Calculated properties

HSE06+D3(BJ) predicts that a nanosheet of titanium trichloride in C2/c (2L) (remark: doubtful: the cells may differ in a second way, such as a distortion that only some of them made, so their differences needn't come from the stated change) has a computed band gap of 2.48 eV.